First-principles data

At the r²SCAN level, the recoil ejection of MoN from the surface of molybdenum (100) (clean starting surface, added nitrogen coverage 1.3 nm⁻²) (kick along the outward normal to the group MoN as a whole with ligands that it shared with its neighbours, which has 9 Mo-Mo and 4 N-Mo bonds to the surface and whose Mo lies 0.60 Å below the highest atom, 0.79 nm² cell at 0 K) shows a pre-kick average length of its Mo-Mo surface bonds of 2.88 Å, a mean N-Mo bond length between it and the substrate before the kick of 2.15 Å, an intragroup Mo-N bond length before the kick of 2.15 Å, a total Bader charge of the group before recoil of -1.08 e, a q(Mo) of the kicked atom (Bader partitioning, before recoil) of 0.21 e and an average QTAIM charge of the Mo atoms directly bonded to it before the impulse of 0.08 e.